lone Sc atom on a substrate-free pristine 1T-ZrS$_{2}$ single layer, adsorbed state, relaxed
functional: r²SCAN+rVV10
remark: the spin state depends on the k-mesh
Hirshfeld moment of Sc: 0.40 μB
net spin moment: 3 μB